Formula & Symmetry & Case & Method & Remark & Result \\
\hline
(11$\bar{2}$0) Ti$_2$RhC surface & No. 166 & 4.4 Å film & AM05 & - & electronic DOS in a window of about ±0.2 eV centered on the Fermi energy 1.039 states/eV per atom \\
(11$\bar{2}$0) CoPdGe$_2$Si$_2$ surface & No. 160 & 7.9 Å film & r²SCAN & - & electronic DOS in a window of about ±0.2 eV centered on the Fermi energy 0.433 states/eV per atom \\
(100) TiCuGeSi surface & No. 129 & 10.8 Å film & r2SCAN+SOC & - & electronic DOS in a window of about ±0.2 eV centered on the Fermi energy 0.605 states/eV per atom \\
SrNiGe3 & I4mm & - & r2SCAN+rVV10 & - & electronic DOS in a window of about ±0.2 eV centered on the Fermi energy 0.319 states/eV per atom \\
HfPt2 & - & (101) film, about 13 Å thick ({301} on the underlying tetragonal axes) & optB88-vdW & - & electronic DOS in a window of about ±0.2 eV centered on the Fermi energy 0.454 states/eV per atom \\
Sc$_2$Mn$_2$CSi$_2$ & No. 139 & - & r2SCAN+rVV10 & - & electronic DOS in a window of about ±0.2 eV centered on the Fermi energy 0.651 states/eV per atom; spin polarisation near the Fermi level -23.33 %; maximum site-projected spin moment 3.107 μB \\
(010) Sr$_2$CuGe$_2$ surface & No. 12 & 8.7 Å film & HSE06 & - & electronic DOS in a window of about ±0.2 eV centered on the Fermi energy 0.445 states/eV per atom \\
(11$\bar{2}$0) CoAg$_2$Al$_2$ surface & No. 160 & 5.6 Å film & PBEsol & - & electronic DOS in a window of about ±0.2 eV centered on the Fermi energy 0.654 states/eV per atom; spin polarisation near the Fermi level -39.14 %; maximum site-projected spin moment 1.493 μB \\
(110) YbPdBi surface & No. 216 & 11.7 Å film & PBEsol & doubtful & electronic DOS in a window of about ±0.2 eV centered on the Fermi energy 5.985 states/eV per atom \\
(100) La$_2$Sb surface & No. 129 & 9.2 Å film & v2-sregTM & - & electronic DOS in a window of about ±0.2 eV centered on the Fermi energy 1.449 states/eV per atom \\
Hf$_4$NbC$_5$ & No. 87 & - & r2SCAN+SOC & - & electronic DOS in a window of about ±0.2 eV centered on the Fermi energy 0.184 states/eV per atom \\
CoPd2Al3 & P4/mmm & - & PBEsol & - & electronic DOS in a window of about ±0.2 eV centered on the Fermi energy 0.396 states/eV per atom; spin polarisation near the Fermi level 15.12 %; Hill-averaged shear modulus G$_H$ 72.41 GPa; Hill Young's modulus E$_H$ 191.0 GPa; c$_{11}$ 245.3 GPa; c$_{12}$ 129.8 GPa \\
W3CrB4 & Imm2 & (100) surface, 7.7 Å film & PBEsol & - & electronic DOS in a window of about ±0.2 eV centered on the Fermi energy 0.670 states/eV per atom \\
Sr$_4$In$_2$Ga & - & (10$\bar{1}$1) surface slab, about 14 Å thick (on the ordered crystal's own axes), with La for the outermost Sr & PBEsol & - & electronic DOS in a window of about ±0.2 eV centered on the Fermi energy 0.907 states/eV per atom \\
(110) MgPd$_2$Sb surface & No. 225 & 11.4 Å film & WC & - & electronic DOS in a window of about ±0.2 eV centered on the Fermi energy 0.370 states/eV per atom \\
ZrTiPd$_2$ & - & (110) surface slab, about 13 Å thick (on the ordered crystal's own axes), with Pt for the outermost Pd & vdW-DF-cx & - & electronic DOS in a window of about ±0.2 eV centered on the Fermi energy 0.970 states/eV per atom \\